First-principles data

formula; system; method; remark; barrier height relative to the separated reactants [eV]; backward barrier [eV]
amorphous SiO2 with 1.4 × 10¹⁴ free OH groups/cm²; etch step (*O)3Si(OH) + HF(g) → (*O)2SiF(OH) + *OH (HF breaking the Si-O back bond), scission of the 1.64 Å bond at the Si with starting Si-O bonds of 1.62, 1.64, 1.64 and 1.66 Å, in-plane cell area 1.45 nm²; r2SCAN+rVV10; "this method missed its lab check on barriers; one patch of a glass that a learned potential made; one site of one small amorphous model; the surface is metastable, as it has a lower form"; 0.41; 0.58